Calculated properties

- N on O's site with added H near the interface of amorphous Al2O3 on amorphous InGa3Zn2O8, 2.5 Å into the amorphous InGa3Zn2O8 from interface 1: DFT-r2SCAN (remark: one site in one model; includes a wider rearrangement of the stack; not checked against measurements) E_bind (> 0 if bound) relative to interstitial H 5.5 Å into amorphous InGa3Zn2O8, EF at CBM (a-InGa3Zn2O8) 0.63 eV